Compound & Symmetry & Theory & Remark & E_f [eV/atom] \\
\hline
rhombohedral vanadium gold carbide V₂AuC & R3̄m, no. 166 & mBEEF & doubtful: it includes the strain energy of another functional's geometry & -0.42 \\
tetragonal Ni-Cu-Ga compound NiCuGa₂ & I4̄m2, no. 119 & HSE06 & - & -0.23 \\